## KLaSn$_{2}$Te$_{6}$ (P4/mmm)
PW91 results
formation energy per atom: -0.5 eV/atom

## Hf2ZrNbSe8 (P-4m2)
PBEsol results
formation energy per atom: -0.9 eV/atom